crystal, case, method, remark, [E(slab + n NH₃) − E(bare slab) − n E(NH₃)]/n [eV]
"freestanding HfO₂ membrane with (110) faces and 6 cation layers, derived from the tetragonal P42/nmc polymorph", "indexed on a 3.6 × 3.6 × 5.2 Å cell, with 1 NH3 taken up on each face per 26 Å² cell", PBEsol on r2SCAN+rVV10 geometries, "not checked against measurements; the film left that phase as it relaxed, and what it became depends on the search; the bare film was held to its symmetry", -2.597